{"formula": "NbFr₂SeBr₅", "sg": "I4mm", "xc": "HSE06", "lattice constant a [Å]": 7.826, "unit-cell parameter c [Å]": 11.35, "volumetric mass density [g/cm³]": 4.863, "mean distance to the closest neighbouring atom [Å]": 2.837}
{"formula": "VMg₂I₆", "sg": "P3̄1m", "xc": "HSE06+D3", "lattice constant a [Å]": 7.151, "unit-cell parameter c [Å]": 7.025, "volumetric mass density [g/cm³]": 4.596, "mean distance to the closest neighbouring atom [Å]": 2.871, "mean nearest-neighbour (NN) distance of magnesium for a coordination number of 6 [Å]": 2.909}
{"formula": "SnZrO₄", "sg": "Cmmm", "case": "pressurized to 2 GPa", "xc": "HSE06", "lattice constant a [Å]": 6.758, "lattice parameter b [Å]": 6.824, "unit-cell parameter c [Å]": 3.203, "volumetric mass density [g/cm³]": 6.159, "mean distance to the closest neighbouring atom [Å]": 2.063, "smallest first-neighbour distance of zirconium [Å]": 2.079}
{"formula": "Mg₃BN₃", "sg": "P4/mmm", "case": "+2% [001] uniaxial strain", "xc": "r2SCAN", "lattice constant a [Å]": 3.067, "unit-cell parameter c [Å]": 8.004, "volumetric mass density [g/cm³]": 2.773, "mean distance to the closest neighbouring atom [Å]": 1.766, "smallest first-neighbour distance of boron [Å]": 1.344, "longest B–neighbour distance in the first coordination sphere [Å]": 1.344, "measured": "Mg3BN3 (tetragonal, high-pressure phase): density = 2.75 g/cm³"}
{"formula": "hexagonal CrSi₂", "xc": "r2SCAN", "lattice constant a [Å]": 4.365, "unit-cell parameter c [Å]": 6.314, "volumetric mass density [g/cm³]": 5.171, "mean distance to the closest neighbouring atom [Å]": 2.452, "smallest first-neighbour distance of chromium [Å]": 2.454, "longest Cr–neighbour distance in the first coordination sphere [Å]": 2.524, "measured": "a = 4.42, c = 6.35 Å (C40), density = 4.93 g/cm³ (298 K, experimental, not X-ray)"}
{"formula": "TiMoS3Se", "sg": "P3m1", "case": "+0.75% uniaxial strain along [11-20]", "xc": "r²SCAN+D3(BJ)", "lattice constant a [Å]": 3.281, "unit-cell parameter c [Å]": 12.27, "volumetric mass density [g/cm³]": 4.607, "mean distance to the closest neighbouring atom [Å]": 2.434, "smallest first-neighbour distance of titanium [Å]": 2.416, "longest Ti–neighbour distance in the first coordination sphere [Å]": 2.426}
{"formula": "Cu₄Pt", "sg": "I4/m", "xc": "r2SCAN", "lattice constant a [Å]": 5.765, "unit-cell parameter c [Å]": 3.710, "volumetric mass density [g/cm³]": 12.10, "mean distance to the closest neighbouring atom [Å]": 2.537, "mean nearest-neighbour (NN) distance of platinum for a coordination number of 12 [Å]": 2.603}
{"formula": "Zn₃BeS₄", "sg": "P4̄3m", "xc": "r2SCAN", "lattice constant a [Å]": 5.259, "volumetric mass density [g/cm³]": 3.806, "mean distance to the closest neighbouring atom [Å]": 2.213, "mean nearest-neighbour (NN) distance of zinc for a coordination number of 4 [Å]": 2.324}